Calculated properties

formula	space group	functional	remark	result
hexagonal Rb2S2	P-62m	r2SCAN and r2SCAN+rVV10	signs depend on the cell's orientation	r11 (electronic contribution) -0.13 pm/V
monoclinic Hf2(PO4)2(SO4)	Cc	DFT (r2SCAN)	signs depend on the cell's orientation	r11 (electronic contribution) 0.13 pm/V; r62 (electronic contribution) 0.05 pm/V; r23 (electronic contribution) -0.23 pm/V; r51 (electronic contribution) 0.22 pm/V; r53 (electronic contribution) -0.10 pm/V; r13 (electronic contribution) 0.21 pm/V
triclinic ordered Ba2SiTe2.5Se1.5	P1	r2SCAN and r2SCAN+rVV10	signs depend on the cell's orientation	r53 (electronic contribution) -0.52 pm/V; r22 (electronic contribution) -0.53 pm/V; r31 (electronic contribution) -0.51 pm/V; r43 (electronic contribution) -0.31 pm/V; r21 (electronic contribution) -0.28 pm/V; r61 (electronic contribution) -0.36 pm/V
Ca2VO3(AsO4)	Cm	DFT (r2SCAN)	signs depend on the cell's orientation	r11 (electronic contribution) -2.81 pm/V; r13 (electronic contribution) 0.90 pm/V; r51 (electronic contribution) 0.95 pm/V; r62 (electronic contribution) 0.04 pm/V; r42 (electronic contribution) -0.20 pm/V; r23 (electronic contribution) -0.20 pm/V
cubic Mg4P6N12Se	I-43m	DFT (r2SCAN)	signs depend on the cell's orientation	r41 (electronic contribution) -0.76 pm/V
orthorhombic Ba(ClO3)2	Fdd2	DFT (r2SCAN)	signs depend on the cell's orientation	r33 (electronic contribution) -0.48 pm/V; r42 (electronic contribution) 0.04 pm/V; r51 (electronic contribution) -0.02 pm/V; r23 (electronic contribution) 0.04 pm/V; r13 (electronic contribution) -0.01 pm/V
cubic NaBaIrH6	F-43m	DFT (r2SCAN)	signs depend on the cell's orientation	r41 (electronic contribution) 2.03 pm/V
MgZnS2	Cm	DFT (r2SCAN)	signs depend on the cell's orientation	r21 (electronic contribution) -0.43 pm/V; r13 (electronic contribution) 0.49 pm/V; r62 (electronic contribution) -0.43 pm/V; r51 (electronic contribution) 0.50 pm/V; r11 (electronic contribution) 0.44 pm/V; r33 (electronic contribution) -0.18 pm/V
orthorhombic CaTi2SnO6	Amm2	DFT (r2SCAN)	signs depend on the cell's orientation	r51 (electronic contribution) -3.52 pm/V; r42 (electronic contribution) -3.35 pm/V; r13 (electronic contribution) -3.34 pm/V; r23 (electronic contribution) -3.14 pm/V; r33 (electronic contribution) -1.50 pm/V
hexagonal RbSnIO6	P6322	DFT (r2SCAN)	signs depend on the cell's orientation	r41 (electronic contribution) 0.00 pm/V
triclinic SnSb2Se5	P1	r2SCAN and r2SCAN+rVV10	signs depend on the cell's orientation	r23 (electronic contribution) 2.87 pm/V; r33 (electronic contribution) 2.01 pm/V; r42 (electronic contribution) 2.12 pm/V; r11 (electronic contribution) -1.25 pm/V; r21 (electronic contribution) 0.09 pm/V; r43 (electronic contribution) 1.84 pm/V
CsNdP4O12	P21	DFT (r2SCAN)	signs depend on the cell's orientation	r43 (electronic contribution) -0.07 pm/V; r32 (electronic contribution) -0.07 pm/V; r22 (electronic contribution) 0.31 pm/V; r12 (electronic contribution) 0.03 pm/V; r63 (electronic contribution) 0.00 pm/V; r41 (electronic contribution) 0.00 pm/V